Task: estimate the LAK on r2SCAN geometries result for an O atom (bonded to 2 In and 1 Zn; 2.74 Å from the defect) at interstitial H (charge +1; as a hydroxyl; nearest metals Zn at 2.5 Å, Zn at 2.6 Å, Zn at 2.6 Å, Zn at 2.7 Å and Zn at 2.7 Å) in a-InZnO (In:Zn = 1:1) (remark: such values missed their lab check; a learned potential made the glass; the structure isn't a minimum in HSE06; includes a lasting rearrangement of the glass).
Answer: C_Q (e²qQ/h) of ¹⁷O 4.33 MHz

Task: estimate the r2SCAN+rVV10 result for polar o-HfO₂ with 6.25% of the cations replaced by Al and 1.56% of the O sites left vacant as compensation ((111) film at +1% biaxial strain, one quasi-random Hf30Al2O63 cell, lowest unconstrained path found for polarization reversal in 32 formula units).
Answer: volume per cation site at the transition state 33.19 Å3 and calculated band gap (at the transition state) 4.54 eV

Task: estimate the hybrid DFT (HSE06) result for the C_B–H_ad complex in free-standing monolayer h-BN (remark: the same atoms are lower as another defect; one charge is never the lowest in HSE06 (negative U); such values missed their lab check).
Answer: ε(+2/+1) − Ev -0.43 eV and (+2/+1) transition level referenced to vacuum -7.00 eV

Task: estimate the DFT (r2SCAN) result for a freestanding 1.49-nm-thick (0001)-oriented thin film of Ru (P6₃/mmc) (7 atomic layers, 300 K, current along [1-100]) (remark: not checked against measurements).
Answer: conductance per unit width in the ballistic limit 30.0 G₀/nm, area-normalized ballistic conductance 1.56 ×10¹⁵ S/m², (G_bal/A)/(G_bal/A)_bulk 1.11 and electrical conductivity normalized to the bulk value for the same constant relaxation time 0.907

Task: estimate the ωB97X-D3(BJ) result for the gas-phase reaction MoO2Br2 + Si(OH)(OSiH3)3 → MoO(OSi(OSiH3)3)(OH)Br2 (second reactant: a molecular model of a lone silanol; surface modeled: silica).
Answer: S(products) − S(reactants) at 298 K and 1 bar -218.3 J/(mol K) and ZPE contribution to the enthalpy of reaction 6.3 kJ mol⁻¹

Task: estimate the rev-vdW-DF2 result for 2L-HfS₂ (antiparallel, AbC AcB → AbC BaC sliding) (under a vertical pressure of 4 GPa, sites lettered from the bottom, anions in capitals) (remark: not checked against measurements).
Answer: unit-cell parameter frozen at the single-layer value 3.617 Å, change in the vacuum-to-vacuum electric potential difference, top minus bottom -84.0 mV, switchable out-of-plane polarization P_2D (half the absolute change in dipole per area) 0.372 pC/m, 2D elastic coefficient C11 for an individual layer 83.9 N/m and 2D elastic coefficient C12 for an individual layer 14.4 N/m

Q: What does RPBE//rev-vdW-DF2 give for Ru(tmm)(CO)3 adsorbed on Al-terminated RuAl(100) precovered with 14.9 Al per nm² (1.61 nm² cell, tmm: trimethylenemethane) (remark: the same calculation in rev-vdW-DF2 missed its lab check on clean surfaces; the surface itself rearranges; an adsorbed state may be short-lived; the layer is metastable; it binds differently on the clean surface)?
A: The adsorption energy penalty vs. the clean surface (positive = weaker binding) is 1.28 eV.

Task: estimate the r2SCAN ΔSCF on r2SCAN+rVV10 geometries result for an O atom (bonded to C, and to Ge of the surface) of intact adsorbed HCOOH on clean (100) surface of germanium with p(2×2) ordering of buckled dimers (coverage 0.78 per nm²) (remark: not checked against measurements; less sure, as electrons probably drifted into a level that the hole pulls down).
Answer: O 1s binding energy shift relative to O bonded to C in gas-phase HCOOH -0.88 eV and final-state term of ΔBE(O 1s) vs. gas-phase HCOOH (reference O bonded to C) -2.92 eV

Task: estimate the r2SCAN ΔSCF on r2SCAN+rVV10 geometries result for a surface O atom (bonded to Si, and to Ga of the adsorbate; 0.9 Å below the adsorbate-free surface's top heavy atom) beside reacted GaMe3 (split into C2H6Ga (on O) and CH3 (on Si)) on dehydrated amorphous SiO₂ with strained, exposed Si sites and 1.4 free OH/nm² (coverage 0.69 per nm²) (remark: its lab check passed, but had no case like this; one small patch, and a learned potential made the glass; the surface is metastable, as it has a lower form; other products may be lower).
Answer: O 1s XPS peak position on a binding-energy scale zeroed at the adsorbate-free surface's vacuum level and calibrated with one measured line 536.63 eV, oxygen 1s core-electron binding energy shift (ΔCEBE) from the same level in the substrate -1.54 eV, initial-state term of ΔEB(O 1s) relative to the substrate line -1.05 eV and O 1s core-level shift from the substrate line (final-state part only) -0.49 eV

Task: estimate the PBE0-D3(BJ)/SMD//B3LYP-D4 result for Ge–Ge bond cleavage by water in the Ge cluster model Ge(GeH₃)₃-GeH₃ in the aqueous phase (3 further explicit waters, in pure water, an alternative to the lowest path found, direct path with no adduct) (remark: this method missed its lab check; ωB97M-V's barriers for Ge and SiGe are far above those from measured etch rates).
Answer: Gibbs free energy barrier at 25 °C (largest rise from the reactants or any preceding minimum) 191.4 kJ mol⁻¹

Q: What does DFT (r2SCAN) give for As1 B1 (F4̄3m) (in tension along [111], other stresses relaxed)?
A: The stiffness of the softest long-wavelength acoustic mode at a tensile strain of 12.5% is 64.0 GPa.

Task: estimate the LAK ΔSCF on r2SCAN geometries result for an O atom (of a hydroxyl; neighbours Zn at 2.08 Å (which has 5 O), Zn at 2.11 Å (4 O), In at 2.19 Å (5 O); H at 0.975 Å; 0.98 Å from the defect) at interstitial H (charge +1; as a hydroxyl; nearest metals Zn at 2.5 Å, Zn at 2.5 Å, In at 2.7 Å, Ga at 3.0 Å and Ga at 3.0 Å) in amorphous InGaZnO4 (cooled at 270 K/ps) (remark: a learned potential made the glass; without the cell's charged background, about 0.2 eV higher per unit of positive charge).
Answer: O 1s core-level binding energy shift relative to the O average in the defect-free film 2.04 eV

Task: estimate the HSE06 ΔSCF on r2SCAN+rVV10 geometries result for a B atom (bonded to 3 H, and to O of the surface) of intact adsorbed BH3 on hydroxylated α-Al₂O₃(0001) termination with 15.3 μ-OH/nm² (coverage 0.73 per nm²) (remark: its lab check passed, but had no case like this).
Answer: B 1s XPS peak position on a binding-energy scale zeroed at the adsorbate-free surface's vacuum level and calibrated with one measured line 193.08 eV

Task: estimate the scalar-relativistic MP2 result for the Tc–Cd pair (neutral atoms, isolated) (lowest electronic state found, head-on collision, by centre-of-mass energy) (remark: not checked against measurements).
Answer: minimum approach distance at an energy of 1000 eV 0.699 Å and minimum approach distance at an energy of 3000 eV 0.4985 Å

Q: What does DFT-PBEsol give for SrPtIn (Pnma) (r2SCAN structure, axes b < a < c)?
A: The ballistic-limit conductance per cross-sectional area, current crossing the (111) plane is 0.466 ×10¹⁵ S/m².

Task: estimate the B2GP-PLYP-D3(BJ)//ωB97X-D3(BJ) result for the gas-phase dissociative ionization e⁻ + AlMe(OiPr) → AlMe + OiPr⁺ (rearranged) + 2 e⁻ (remark: not checked against measurements).
Answer: 0 K thermochemical limit for the reaction 9.11 eV